According to RPBE//r2SCAN+rVV10, a neutral P atom on N's site in clean Ga-adatom GaN(0001)-(2×2) surface (1.05 nm² cell) (remark: r2SCAN+rVV10 missed its lab check; includes a rearrangement of the surface) has a layer-6-to-layer-4 segregation energy, negative values favour segregation of -0.42 eV.